r2SCAN ΔSCF on r2SCAN+rVV10 geometries gives a C atom (bonded to 3 H, and to 2 Mo of the surface) of intact adsorbed AlHMe2 on pristine Mo(110) (adsorption density 0.89 nm⁻²) (remark: its lab check passed, but had no case like this; partly dissociated, with a bond stretched by over 18%; at best metastable, as a reacted form is lower) a core-level C 1s binding energy (from the Fermi level, calibrated to one measured line) of 284.06 eV. HSE gives the Ru_Li defect in ferroelectric lithium tantalate (remark: less sure for a partly filled d or f shell; the host's gap is unsure) a transition level below conduction band (+1/-1) of 0.60 eV.